Fm-3m Pt(111) on I4/mmm TiH2(101) / r2SCAN+rVV10 / W_sep 3.57 J m⁻² / minimum interfacial distance 1.79 Å / contact potential difference (CPD) 1.73 eV
P2_1/c Sr2B2O5(101)/Pc Ag2ZnSiO4(010) interface / r2SCAN+rVV10 with HSE06 band edges / valence-band edge of Sr2B2O5 above that of Ag2ZnSiO4 -0.209 eV / conduction-band edge of Sr2B2O5 above that of Ag2ZnSiO4 3.78 eV
P4/mmm TiAl(101) on Pnma SrTa2O6(100) / r2SCAN+rVV10 with HSE06 band edges (remark: this method failed a lab check: a barrier's change between two metals on one substrate) / n-type barrier height 0.189 eV / p-type barrier height 4.61 eV
In0.125Al0.5625Ga0.3125Sb–GaSb heterointerface (substrate: GaSb(001)) / HSE06+SOC / conduction-band edge of GaSb above that of In0.125Al0.5625Ga0.3125Sb -0.409 eV / valence-band edge of In0.125Al0.5625Ga0.3125Sb above that of GaSb -0.197 eV / computed band gap of In0.125Al0.5625Ga0.3125Sb 1.19 eV / computed band gap of GaSb 0.589 eV
Fm-3m Au(100)/Pbca PdSe2(001) interface / r2SCAN+rVV10 / minimum interfacial distance 2.56 Å / interfacial dipole shift 0.460 eV
MnNi3Ge2(100) (#11) / r2SCAN / surface energy 1.19 J m⁻²
Fd-3m C(100)/P4/nmm Bi2OS2(001) interface / r2SCAN+rVV10 / W_sep 2.43 J m⁻² / minimum interfacial distance 1.81 Å
R3m NiS(02-21) on Fm-3m BaTe(100) / r2SCAN+rVV10 (remark: this method failed a lab check: work of separation) / W_sep 0.756 J m⁻²